Calculated properties

Crystal & System & Theory & Result \\
\hline
gaseous TeHF & name: fluorohydridotellurium & ωB97M-V//ωB97X-D3(BJ) & Te 5p character of the orbital vacated on vertical ionization 92 %; F 2p character of the orbital vacated on vertical ionization 7 %; root-mean-square orbital radius r_rms of the electron removed by vertical ionization 1.6 Å \\
gaseous TeS & name: tellurium monosulfide & ωB97M-V//ωB97X-D3(BJ) & Te 5p character of the orbital vacated on vertical ionization 52 %; S 3p character of the orbital vacated on vertical ionization 47 %; root-mean-square orbital radius r_rms of the electron removed by vertical ionization 1.9 Å \\
gaseous TeMe(SiH3) & name: methyl(silyl)tellurium & ωB97M-V//ωB97X-D3(BJ) & Te 5p character of the orbital vacated on vertical ionization 92 %; H 1s character of the orbital vacated on vertical ionization 7 %; root-mean-square orbital radius r_rms of the electron removed by vertical ionization 1.7 Å \\